DFT results

Formula	Space group	Case	Theory	Remark	Result	lab value
ordered In0.5Al0.5As0.625Sb0.375	#8	P_As (site 3 of 5), site fraction 1/10	r2SCAN	-	lattice constant a 28.08 Å; lattice constant b 4.273 Å; lattice constant c 7.419 Å; mean distance from the doped site to its 4 nearest neighbours 2.559 Å; change in volume per atom -0.636 %	-
TaCu3Zn2	P4/mmm	Hf substituting for Ta, 1 in 4	r2SCAN	-	lattice constant a 2.845 Å; lattice constant c 9.902 Å; mean distance from the doped site to its 12 nearest neighbours 2.801 Å; change in volume per atom 1.082 %	-
C1 N1 Nb2	#194	-	r2SCAN	-	lattice constant a 3.123 Å; lattice constant c 10.62 Å	-
Al1 Ca2 Sr1	#99	-	r2SCAN	-	lattice constant a 3.906 Å; lattice constant c 9.675 Å; density 2.191 g/cm³; mean distance to the nearest neighbour 3.447 Å; shortest distance between two atoms 3.227 Å	-
ordered ZnSe0.5Te0.5	#1	-	r2SCAN	-	lattice constant a 4.172 Å; lattice constant b 7.208 Å; lattice constant c 7.211 Å	-
YFeB	P4/nmm	-	PBEsol	-	lattice constant a 3.513 Å; lattice constant c 7.558 Å; density 5.538 g/cm³; mean distance to the nearest neighbour 2.277 Å; shortest distance between two atoms 2.014 Å	-
211 MAX phase Ta2AlC	-	Ge_Al, site fraction 1/8	PBEsol	-	lattice constant a 3.079 Å; lattice constant c 13.76 Å; mean distance from the doped site to its 12 nearest neighbours 2.945 Å; change in volume per atom -0.235 %	-
IrO2	P42/mnm	Cr substituting for Ir, 1 in 8	r2SCAN	-	lattice constant a 4.503 Å; lattice constant c 3.151 Å; mean distance from the doped site to its 6 nearest neighbours 1.957 Å; change in volume per atom -1.062 %	-
ordered SrZn2Ge0.5Si1.5	#115	-	r2SCAN	-	lattice constant a 4.295 Å; lattice constant c 10.49 Å	-
Cu2 Rb2 S4 Zr1	#2	Ba_Rb, site fraction 1/6	r2SCAN	-	lattice constant a 3.825 Å; lattice constant b 7.314 Å; lattice constant c 7.624 Å; mean distance from the doped site to its 13 nearest neighbours 3.469 Å; change in volume per atom -1.285 %	-
delta-Al3Ni2	#164	Li_Al (6-fold site), site fraction 1/18	r2SCAN	-	lattice constant a 3.997 Å; lattice constant c 4.874 Å; mean distance from the doped site to its 6 nearest neighbours 2.430 Å; change in volume per atom -0.174 %	-
Cr2 O11 Ta2	#166	-	r2SCAN+rVV10	-	lattice constant a 5.527 Å; lattice constant c 23.80 Å	-
ordered RbAgSe0.5Te0.5	#187	Pt_Ag (next to 3 Te), site fraction 1/8	r2SCAN	-	lattice constant a 4.646 Å; lattice constant c 10.22 Å; mean distance from the doped site to its 3 nearest neighbours 2.604 Å; change in volume per atom -0.929 %	-
Ta3Nb3W2C4	P3m1	Pb substituting for Ta (site 2 of 3), 1 in 12	r2SCAN	-	lattice constant a 3.105 Å; lattice constant c 19.69 Å; mean distance from the doped site to its 3 nearest neighbours 2.616 Å; change in volume per atom 1.116 %	-
Al6 Co2 Ni3 Rh1	#99	-	PBEsol	-	lattice constant a 2.866 Å; lattice constant c 17.28 Å	-
ordered Rb0.5Na0.5MgP	#99	-	r2SCAN	-	lattice constant a 4.375 Å; lattice constant c 7.898 Å	-
La8SnSb3Te4	R-3m	-	r2SCAN	-	lattice constant a 9.253 Å; lattice constant c 22.66 Å	-
Al1 As2 In5 Sb4	#25	-	PBEsol	-	lattice constant a 5.485 Å; lattice constant b 5.799 Å; lattice constant c 9.261 Å	-
CaZn3In	Fmm2	-	r2SCAN	-	lattice constant a 6.002 Å; lattice constant b 6.014 Å; lattice constant c 11.43 Å; density 5.649 g/cm³; mean distance to the nearest neighbour 2.691 Å; mean distance from In to its 5 nearest neighbours 2.708 Å	-
Al1 Ba2 P1 Si1	#11	-	HSE06	-	lattice constant a 7.953 Å; lattice constant b 4.344 Å; lattice constant c 9.836 Å; density 3.687 g/cm³; mean distance to the nearest neighbour 2.666 Å; β of the conventional cell 107.0 °	-
MgZn4S3Te2	R3m	-	r2SCAN	-	lattice constant a 4.043 Å; lattice constant c 50.41 Å	-
Mo4SSe2Te5	Cm	-	r2SCAN+rVV10	-	lattice constant a 28.24 Å; lattice constant b 3.433 Å; lattice constant c 5.939 Å	-
Al1 As6 Ga4 In1	#6	-	r2SCAN	-	lattice constant a 7.038 Å; lattice constant b 4.059 Å; lattice constant c 9.946 Å	-
C2 Mo1 Si1	#160	-	r2SCAN	-	lattice constant a 3.106 Å; lattice constant c 16.69 Å; density 5.290 g/cm³; mean distance to the nearest neighbour 1.929 Å; shortest distance between two atoms 1.872 Å	-
C1 Hf1 N2 Nb3	#5	Si_C, site fraction 1/5	r2SCAN	-	lattice constant a 6.372 Å; lattice constant b 8.905 Å; lattice constant c 4.485 Å; mean distance from the doped site to its 6 nearest neighbours 2.391 Å; change in volume per atom 3.216 %	-
SrPd2ZnAl	I-4m2	-	r2SCAN	-	lattice constant a 4.217 Å; lattice constant c 11.24 Å; density 6.529 g/cm³; mean distance to the nearest neighbour 2.690 Å; shortest distance between two atoms 2.539 Å	-
Sr2Co2O5	Cm	Rh substituting for Co (site 1 of 2), 1 in 8	PBEsol	-	lattice constant a 7.713 Å; lattice constant b 15.46 Å; lattice constant c 5.415 Å; mean distance from the doped site to its 4 nearest neighbours 1.994 Å; change in volume per atom 1.433 %	-
S2 Se5 Y5	#12	P_S, site fraction 1/6	r2SCAN	-	lattice constant a 13.22 Å; lattice constant b 3.962 Å; lattice constant c 11.96 Å; mean distance from the doped site to its 4 nearest neighbours 2.695 Å; change in volume per atom 0.532 %	-
UMoC2	Pnma	W substituting for Mo, 25% W	r2SCAN	-	lattice constant a 5.627 Å; lattice constant b 3.220 Å; lattice constant c 11.03 Å; mean distance from the doped site to its 5 nearest neighbours 2.158 Å; change in volume per atom 0.025 %	-
delafossite PdCoO2	R-3m	-	r2SCAN	-	lattice constant a 2.825 Å; lattice constant c 17.76 Å	a = 2.83, c = 17.743 Å (delafossite)
Fe1 Nb1 O6 Pb2	#38	-	PBEsol	not the ground state	lattice constant a 8.054 Å; lattice constant b 5.582 Å; lattice constant c 5.626 Å	-
ordered In0.75Ga0.25As0.625Sb0.375	#6	Te_Sb (next to 1 Ga and 3 In), site fraction 1/6	r2SCAN	-	lattice constant a 8.750 Å; lattice constant b 4.395 Å; lattice constant c 12.36 Å; mean distance from the doped site to its 4 nearest neighbours 2.873 Å; change in volume per atom 0.958 %	-